With PBE0-D3(BJ)/SMD//B3LYP-D4 with no outer waters, we obtain for ligand substitution in aqueous medium according to [Cu(H<sub>2</sub>O)<sub>4</sub>]⁺ + C<sub>3</sub>H<sub>3</sub>N<sub>2</sub>⁻ → [Cu(C<sub>3</sub>H<sub>4</sub>N<sub>2</sub>)(OH)] + 3 H<sub>2</sub>O (ligand, in any protonation state: pyrazole) (remark: the same calculation in ωB97M-V/SMD missed its lab check; the method's mean absolute error on like measurements is 8.8 log units) a log10 K<sub>assoc</sub> at T = 25 °C of 20.5.
Calculations on the aqueous equilibrium [Ag(H2O)5]⁺ + Cl⁻ ⇌ [AgCl(H2O)2] + 3 H2O with ωB97M-V/C-PCM//B3LYP-D4 with no outer waters (remark: the same calculation in ωB97M-V/SMD missed its lab check; a structure keeps a stray imaginary mode) yield a log10 K<sub>assoc</sub> at T = 25 °C of 8.8.